With PBE0-D3(BJ)//ωB97X-D3(BJ), we obtain for the gas-phase dissociative ionization e⁻ + GeH2(NH3) → GeH2 + NH3⁺ + 2 e⁻ (remark: not checked against measurements) a thermochemical threshold energy at 0 K of 10.99 eV.

With RPBE//rev-vdW-DF2, we obtain for the reaction Mo(Cp)* + H* → Mo* + CpH* on Si-terminated hexagonal MoSi2(10-11) (remark: this method puts whole depositions too far uphill) a reaction energy (each species adsorbed separately) of 1.90 eV.

Calculations on the aqueous [Al(C₃H₂O₄)(OH)(H₂O)₃] complex (octahedral, singlet, ligand bound by 2 carboxyl O; ligand, in any protonation state: malonate) with ωB97M-V/SMD//B3LYP-D4 with no outer waters yield a HOMO energy of -9.988 eV, a LUMO energy (may be a diffuse state) of 0.521 eV, a continuum solvation energy of -233.1 kJ/mol and a dipole moment of 15.63 D.

With HSE06 on r2SCAN geometries, we obtain for an In atom (bonded to 5 O; to 6 O without the defect; 3.09 Å from the defect) at interstitial H (charge +1; as a hydroxyl; nearest metals Ga at 2.4 Å, In at 2.6 Å, In at 2.9 Å, In at 2.9 Å and In at 3.1 Å) in amorphous In-Ga-Zn oxide (In:Ga:Zn = 3:2:1) (remark: such values missed their lab check, which had only other elements; a learned potential made the glass; includes a lasting rearrangement of the glass; the sign means little, as η is near 1) a quadrupole coupling C_Q of ¹¹⁵In of -291 MHz.

Calculations on an O atom (bonded to 2 In and 2 Zn; 2.50 Å from the defect) at interstitial H (charge -1; as H on metal; nearest metals Zn at 1.7 Å, In at 2.1 Å, Zn at 2.3 Å, Ga at 2.6 Å and In at 3.2 Å) in a-InGaZnO (In:Ga:Zn = 1:1:2) with LAK on r2SCAN geometries (remark: such values missed their lab check; a learned potential made the glass; usually not the lowest form at this charge) yield a quadrupole coupling C_Q of ¹⁷O of -1.97 MHz.

With ωB97X-D3(BJ), we obtain for gaseous Ta(OMe)2 (name: dimethoxotantalum) (remark: a ground state's spin is unsure) a Hirshfeld charge on the Ta atom of 0.31 e, a Hirshfeld charge on each methoxo ligand of -0.16 e, a Hirshfeld spin population on the Ta atom of 1.00 and a Hirshfeld spin population on each methoxo ligand of 0.

Calculations on interstitial N in 4H-SiC (P63mc) (4H polytype, charge 0, Cs symmetry) with RPBE at r2SCAN's lattice yield a bond length N-C (at the defect) of 1.381 Å.

With rev-vdW-DF2//r2SCAN+rVV10, we obtain for the reaction PH3(g) → PH2* + H* (dissociative adsorption; PH2 goes to the Ga atom and H to the As atom) at two bonded surface atoms (bare Ga and bare As) on clean (110) face of In₀.₅Ga₀.₅As (1.46 nm² slab cell) (remark: r2SCAN+rVV10 missed its lab check on barriers; one random arrangement of the alloy) an activation barrier (from the adsorbed state) of 1.30 eV, a transition-state energy (relative to the separated reactants) of 0.69 eV and a reverse barrier of 1.05 eV.

Calculations on IrH(PF₃)₃⁻ formation through loss of neutral PF₃ in DEA to gaseous IrH(PF₃)₄ with PBE0-D3(BJ)//ωB97X-D3(BJ) (remark: not checked against measurements) yield a thermochemical threshold energy at 0 K of -0.23 eV.

Calculations on the reaction Si-N + HF → Si-F + H-N of one molecule with one Si-N bond in hydrogenated amorphous silicon carbon nitride (SiCN:H) with 39 at.% H (model composition Si₃₆N₂₂C₂₈H₅₄) (single representative site, d(Si–N) = 1.73 Å, attacked Si coordination: 1 H + 3 N, leaving N coordination: 3 Si, ∠Si–N–Si = 100° and 131° to the breaking bond) with r2SCAN+rVV10 (remark: the glass is a bond-switching model) yield a zero-point correction to the energy of the molecule beside the bond before it reacts (relative to the free gas and the empty glass) of 0.07 eV.

Calculations on HfCl4 adsorbed on a full inhibitor layer of bis(dimethylamino)dimethylsilane (bound by SiMe2(NMe2)2 → SiC6H17N2* + ½ H2; 2.0 per nm²) on clean Mo(110) surface (lateral cell area: 1.54 nm²) with r2SCAN+rVV10 (remark: it binds more strongly between the inhibitors) yield a shortest distance from the molecule's Hf to an inhibitor's H of 2.97 Å, a height of the precursor's Hf above the undisturbed layer's top heavy atom of 1.6 Å and a net Bader charge of the adsorbed molecule of -0.16 e.

Calculations on Si-Ge bond breaking by H2O, with assistance from NH₃, in the water-solvated SiH₂(GeH₃)-GeH₃ cluster model of SiGe (microsolvated by 3 additional H2O, c(etchant) = 1 mol/L, direct path without an adduct) with PBE0-D3(BJ)/SMD//B3LYP-D4 (remark: this method missed its lab check) yield a Gibbs energy of the reactant complex relative to the separated reactants (25 °C) of 27.2 kJ/mol, a Gibbs energy of the first transition state relative to the separated reactants (Si-O forms, Si-Ge breaks and H transfer, 25 °C) of 74.2 kJ/mol, a Gibbs energy of the intermediate relative to the separated reactants (with the bond broken and a new group on the center, 25 °C) of 49.7 kJ/mol, a Gibbs energy of the second transition state relative to the separated reactants (H transfer, 25 °C) of 54.4 kJ/mol and a Gibbs energy of the product complex relative to the separated reactants (25 °C) of -18.5 kJ/mol.